Calculated properties

Calculations on KFeCr2Se4 (R-3m) with DFT (r2SCAN) yield an average volume per atom of 20.6 Å^3/atom.